Simulation summary

vdW-DF-cx predicts that a rock-salt scandium monobismuthide(001) slab in Fm-3m (14.9 Å thick layer) has a density of states N(E) averaged over approximately E_F ± 0.2 eV of 0.193 states/eV per atom.
DFT-PBEsol predicts that the (11-20) surface of LiPd in P-6m2 (5.5 Å film) (remark: doubtful) has a density of states N(E) averaged over approximately E_F ± 0.2 eV of 0.391 states/eV per atom.